First-principles data

We ran r2SCAN on parkerite (Ni3Bi2S2) and found that its formation energy is -0.32 eV/atom. When Rb3Ni4F12 in P4/mmm is calculated with r2SCAN, the formation energy is -2.45 eV/atom. We ran r²SCAN+U on K3VF5 in P63/mcm and found that its formation energy is -2.93 eV/atom. When MgHfNi2P2 in P21/m is calculated with r2SCAN, the formation energy is -0.90 eV/atom. We ran r²SCAN+rVV10 on GdBi3O6 in P2/c and found that its formation energy is -1.94 eV/atom. We ran r2SCAN on Np2Ir3Pb in P63/mmc and found that its formation energy is -0.48 eV/atom. When Zr2AlGe2 in Pmmn is calculated with r2SCAN, the formation energy is -0.68 eV/atom. When Cu2Fe3PdO8 in R-3m is calculated with r2SCAN, the formation energy is -1.12 eV/atom. We ran r2SCAN on Ba4MnO4N in P4/nmm and found that its formation energy is -2.33 eV/atom. When Os2Ir4Be4Si5 in Fmmm is calculated with r2SCAN, the formation energy is -0.44 eV/atom. We ran r²SCAN+U on KTiO2 in R-3m and found that its formation energy is -2.64 eV/atom. We ran r2SCAN on Zr3N3TeF in Cmcm and found that its formation energy is -2.05 eV/atom. When WNiP in P-62m is calculated with r2SCAN, the formation energy is -0.35 eV/atom. When Sr2CoO4 in Ama2 is calculated with r²SCAN+U, the formation energy is -2.24 eV/atom. When Na5Sm2NbO8 in C2/m is calculated with HSE06, the formation energy is -2.48 eV/atom. We ran r2SCAN on orthorhombic manganese monophosphide in Pnma and found that its formation energy is -0.56 eV/atom. As measured, it has a formation enthalpy of -23 kcal/mol (298 K). When CsKAuP in Ama2 is calculated with r2SCAN, the formation energy is -0.57 eV/atom. We ran r2SCAN on YIn2 in P63/mmc and found that its formation energy is -0.54 eV/atom. We ran r2SCAN on LiHfIr2H6 in Fm-3m and found that its formation energy is -0.25 eV/atom. When Mo4CP3 in P63/mmc is calculated with r2SCAN, the formation energy is -0.45 eV/atom. We ran r2SCAN on YBeScO4 in Pnma and found that its formation energy is -3.55 eV/atom. When Cs2KOsO5F in P4mm is calculated with r2SCAN, the formation energy is -1.80 eV/atom. We ran r²SCAN+U on NiMn2O6 in P42/mnm and found that its formation energy is -1.40 eV/atom. We ran r²SCAN+rVV10 on BeCO3 (beryllium carbonate) in R3c and found that its formation energy is -1.95 eV/atom. In experiments on BeCO3 (phase not stated), the formation enthalpy is -245 kcal/mol (298.15 K).